Calculated properties

| Crystal | Symmetry | Theory | Result |
|---|---|---|---|
| Hf4VBi2 | I4/mcm | r²SCAN | net magnetization 0.0 μB per atom |
| KTlUI6 | P-31c | r²SCAN+U | mean Bader effective charge QB of K 0.86 e; mean Bader effective charge QB of Tl 0.63 e; mean Bader effective charge QB of U 2.05 e; mean Bader effective charge QB of I -0.59 e |
| rhombohedral PrKTe2 | No. 166 | r²SCAN+rVV10 | mean atoms-in-molecules (AIM) basin volume for K 22.4 Å³; mean atoms-in-molecules (AIM) basin volume for Pr 22.4 Å³; mean atoms-in-molecules (AIM) basin volume for Te 52.5 Å³ |
| monoclinic Mn3Li2TeO8 | No. 15 | r²SCAN+U | cell volume per atom 11 Å³/atom |
| CuMnPdO4 | Imma | r²SCAN | average manganese spin moment with its induced spin polarisation included 3.95 μB |
| AlAsSe3 | C2/m | r²SCAN+rVV10 | single-crystal elastic constant C44 6.8 GPa; single-crystal elastic constant C55 11.5 GPa; single-crystal elastic constant C66 12.1 GPa; single-crystal elastic constant C15 1.0 GPa; single-crystal elastic constant C25 2.5 GPa; single-crystal elastic constant C35 6.7 GPa |
| Hg4Te3Se | Pmn21 | r²SCAN+rVV10 | Hg-5d N(EF) per eV per Hg atom 0.001; Te-5s N(EF) per eV per Te atom 0.00; Te-5p N(EF) per eV per Te atom 0.009; Se-4p N(EF) per eV per Se atom 0.007 |
| RbAg2Pb2F7 | Immm | HSE | theoretical band gap Eg 2.8 eV |
| orthorhombic PtRh2Ti3 | No. 65 | r²SCAN | density of states at the Fermi level with spin-orbit coupling 0.85 per eV per atom; atomisation energy per atom including spin-orbit effects 5.78 eV/atom |
| tetragonal MgLaSr | No. 107 | r²SCAN | electronic density of states at the Fermi level N(EF) 0.85 per eV per atom |
| monoclinic ZrPbK2S4 | No. 10 | r²SCAN+rVV10 shifted to the HSE06 gap | theoretical blueshift of the absorption onset from the bandgap 0.98 eV; optical absorption edge at 10 μm⁻¹ (direct transitions only) 2.56 eV; 589 nm absorption coefficient due to k-conserving transitions 1.0 per μm; ideal solar cell efficiency for a 0.5 μm thick absorber with direct absorption only 10.2 % |
| C17H11Br2NO2 | P-1 | r²SCAN+rVV10 | CBM effective mass 6.60 m0 |